formula; case; functional; remark; result
bare RuAl(110); ordered monolayer of the alkyne C10H18 (R-C≡CH → RCC* + ½ H2, R = octyl), 5.32 molecules per nm², 2 per cell; r²SCAN+rVV10 on rev-vdW-DF2 geometries; "not checked against measurements; r2SCAN+rVV10's magnetism here may be an artefact"; "per-molecule reaction energy ΔE_r (from the uncoated surface and gaseous reactant, ΔE_r < 0 favorable) -2.87 eV; work function of the bare surface 4.81 eV"
bare anatase TiO2(101); ordered monolayer of the phosphonic acid C7H9O3P (R-PO(OH)2 → RPO3H* + H*, R = benzyl, H* on a surface anion), 3.45 molecules per nm², 2 per cell; rev-vdW-DF2; not checked against measurements; "per-molecule reaction energy ΔE_r (from the uncoated surface and gaseous reactant, ΔE_r < 0 favorable) -2.47 eV; monolayer formation energy per unit area from the uncoated surface and the gas (negative if favourable) -8.5 eV/nm²"
bare GaN(10-10) surface; ordered monolayer of the phosphonic acid C18H39O3P (R-PO(OH)2 → RPO3H* + H*, R = octadecyl, H* on a surface anion), 2.43 molecules per nm², 2 per cell; optB88-vdW on rev-vdW-DF2 geometries; "not checked against measurements; protons moved, so the layer isn't quite the equation's product"; per-molecule reaction energy ΔE_r (from the uncoated surface and gaseous reactant, ΔE_r < 0 favorable) -7.16 eV
bare NiAl(110) surface; ordered monolayer of the phosphonic acid C18H39O3P (R-PO(OH)2 → RPO3H* + ½ H2, R = octadecyl), 4.33 molecules per nm², 1 per cell; rev-vdW-DF2; not checked against measurements; "per-molecule reaction energy ΔE_r (from the uncoated surface and gaseous reactant, ΔE_r < 0 favorable) -3.77 eV; monolayer formation energy per unit area from the uncoated surface and the gas (negative if favourable) -16.3 eV/nm²; work function of the bare surface 4.96 eV"
pristine (10-10) surface of wurtzite ZnO; ordered monolayer of the sulfonic acid C8H18O3S (R-SO3H → RSO3* + H*, R = octyl, H* on a surface anion), 3.98 molecules per nm², 2 per cell; r²SCAN+rVV10 on rev-vdW-DF2 geometries; not checked against measurements; per-molecule reaction energy ΔE_r (from the uncoated surface and gaseous reactant, ΔE_r < 0 favorable) -3.36 eV
bare Au(111); ordered monolayer of the amine C6H7N (R-NH2 → RNH2*, R = phenyl), 4.58 molecules per nm², 2 per cell; optB88-vdW on rev-vdW-DF2 geometries; "not checked against measurements; without the herringbone reconstruction; no molecule is bonded to the surface"; per-molecule reaction energy ΔE_r (from the uncoated surface and gaseous reactant, ΔE_r < 0 favorable) -0.97 eV
bare (111)-oriented aluminum surface; ordered monolayer of the amine C10H6F17N (R-NH2 → RNH2*, R = 1H,1H,2H,2H-perfluorodecyl), 2.42 molecules per nm², 1 per cell; optB88-vdW on rev-vdW-DF2 geometries; "not checked against measurements; a thicker slab binds a little more weakly"; per-molecule reaction energy ΔE_r (from the uncoated surface and gaseous reactant, ΔE_r < 0 favorable) -1.92 eV